[DFT-PBEsol] TiMoGe (Pnma), at 2.5 GPa: density of states N(E) averaged over approximately EF ± 0.4 eV = 0.542 states/eV per atom
[PET-OMAD-S (machine-learned potential)] Cu3Mo4 (Fmmm, no. 69), +3.6% [001] uniaxial strain: mean atomic volume = 14 A^3/atom
[DFT-r2SCAN] AlV2C (R-3m, no. 166): density of states N(E) averaged over approximately EF ± 0.2 eV = 0.872 states/eV per atom, average Fermi velocity = 2.464 10⁵ m/s, relative energy E_rel (reference: P63/mmc structure) = 99.33 meV per atom
[DFT-PBEsol] ordered W0.75Mo0.25Ge0.5Si1.5 (Pm, no. 6), +3% [010] uniaxial strain: mean atomic volume = 14 A^3/atom
[DFT-HSE06] Co4V3TaGe4 (Pm, no. 6): enthalpy of formation = -0.2 eV per atom
[DFT (LDA)] Ir5W (Amm2, no. 38), (100) biaxial strain, ε = +2.4%: density of states N(E) averaged over approximately EF ± 0.2 eV = 0.820 states/eV per atom
[DFT-PBEsol] KClF6 (R-3m, no. 166): calculated Eg (direct) = 3.281 eV
[vdW-DF] Pt5NiSb (P4/mmm): calculated band gap = 0.0 eV
[CHGNet 0.3.0 (machine-learned potential)] MoHfTi2C4 (C2/m, no. 12), (001) biaxial strain, ε = +0.75%: mean atomic volume = 11 A^3/atom
[DFT-r2SCAN] CaRbH3 (Pm-3m, no. 221), (001) biaxial strain, ε = +2.4%: energy difference ΔE with respect to the unstrained lattice = 3.516 meV per atom, mean in-plane stress σ∥ (positive = tensile) = 1.342 GPa
[PET-OMAD-S (machine-learned potential)] NbZr5Si4 (P4/m, no. 83): mean atomic volume = 18 A^3/atom
[DFT (LDA)] Cu2PtMn (P4/mmm, no. 123), pressure: 2.5 GPa: mean atomic volume = 12 A^3/atom